compound  space group  theory  remark  result  measured
KIrSe2  P-3m1, trigonal  HSE06  -  theoretical lowest direct bandgap 2.19 eV; theoretical band-gap energy (incl. SOC) 1.97 eV  -
TiV2O4  Fd-3m, cubic  HSE06  -  theoretical lowest direct bandgap 2.26 eV; calculated density 4.64 g/cm^3; decomposition energy (negative if stable) -10 meV per atom  -
Sr9Ag2Zn4O14  C2/m  HSE06  -  theoretical lowest direct bandgap 3.65 eV; calculated density 5.44 g/cm^3; decomposition energy (negative if stable) -6 meV per atom  -
KBaI3  R3c, rhombohedral  HSE06  -  theoretical lowest direct bandgap 5.14 eV; theoretical band-gap energy (incl. SOC) 4.82 eV  -
β-NaAlO2  -  HSE06  -  theoretical lowest direct bandgap 5.74 eV  -
Tl2Ge2Se5  C2/c, monoclinic  HSE06  -  theoretical lowest direct bandgap 2.25 eV; theoretical band-gap energy (incl. SOC) 2.04 eV  Tl2Ge2Se5 (monoclinic): band gap = 2.0 eV
BaNd2NiO5  Immm, orthorhombic  r²SCAN+U  4f levels left out  theoretical lowest direct bandgap 2.74 eV  -
Li6Sn2O7  C2/c  HSE06  -  theoretical lowest direct bandgap 4.05 eV  -
RbHSeO3  P-1, triclinic  HSE06  -  theoretical lowest direct bandgap 5.97 eV  -
CuIn3Sb2Te2  P-4m2, tetragonal  HSE06  -  theoretical lowest direct bandgap 0.56 eV  -
Er2Cu(SO4)2(SeO3)2  P-1, triclinic  r²SCAN+U  4f levels left out  theoretical lowest direct bandgap 2.51 eV  -
AlCrSbO6  P4_2nm, tetragonal  HSE06  -  theoretical lowest direct bandgap 2.34 eV; calculated density 5.56 g/cm^3; decomposition energy (negative if stable) 38 meV per atom  -
LaErO3  Pnma, orthorhombic  HSE06  4f levels left out  theoretical lowest direct bandgap 6.41 eV  -
Li2SnS3  C2/c, monoclinic  HSE06  -  theoretical lowest direct bandgap 2.37 eV; theoretical band-gap energy (incl. SOC) 2.32 eV  band gap = 2.38 eV (monoclinic)
Mn3(SeO3)4  P21/c  r²SCAN+U+rVV10  -  theoretical lowest direct bandgap 0.98 eV  -
Sr2ZnMoO6  P21/c  HSE06  -  theoretical lowest direct bandgap 3.85 eV  -
Mg4HgSe5  R3m  HSE06  -  theoretical lowest direct bandgap 1.68 eV; calculated density 4.26 g/cm^3; decomposition energy (negative if stable) 10 meV per atom  -
Sr3CoNbO7  Aea2, orthorhombic  r²SCAN  -  theoretical lowest direct bandgap 0.85 eV; theoretical band-gap energy (incl. SOC) 0.38 eV  -
CdInAlTe4  I-4  HSE06  -  theoretical lowest direct bandgap 2.15 eV  -
CsBaPO4  P2_1/m, monoclinic  HSE06  -  theoretical lowest direct bandgap 6.28 eV  -
ZnBeTe2  P-4m2, tetragonal  HSE06  -  theoretical lowest direct bandgap 2.81 eV  -
Ag2ZnSiTe4  I-4, tetragonal  HSE06  -  theoretical lowest direct bandgap 1.52 eV; theoretical band-gap energy (incl. SOC) 1.30 eV  -
Na3BN2  P2_1/c, monoclinic  HSE06  -  theoretical lowest direct bandgap 3.05 eV  -
Sr2TeF2  I4/mmm, tetragonal  HSE06  -  theoretical lowest direct bandgap 3.47 eV; theoretical band-gap energy (incl. SOC) 3.08 eV  -
Ca3CdO4  Cmmm  HSE06  -  theoretical lowest direct bandgap 4.48 eV; theoretical band-gap energy (incl. SOC) 4.19 eV  -
KBaP  P-62m, hexagonal  HSE06  -  theoretical lowest direct bandgap 1.32 eV  -
VO2(B)  C2/m  r²SCANh  -  theoretical lowest direct bandgap 0.85 eV; calculated density 4.08 g/cm^3; decomposition energy (negative if stable) 7 meV per atom  density = 4.05 g/cm³ (VO2(B))
LiAgO2  P21/c  HSE06  -  theoretical lowest direct bandgap 2.43 eV  -
chalcopyrite CaGeN2  -  r²SCANh  -  theoretical lowest direct bandgap 4.09 eV; calculated density 4.47 g/cm^3; decomposition energy (negative if stable) 9 meV per atom  -
HgCd2Te3  Cc  HSE06  -  theoretical lowest direct bandgap 0.95 eV  -
AsSe2  C2  HSE06  -  theoretical lowest direct bandgap 2.18 eV  -
GaGeAs  Imm2  HSE06  -  theoretical lowest direct bandgap 1.12 eV  -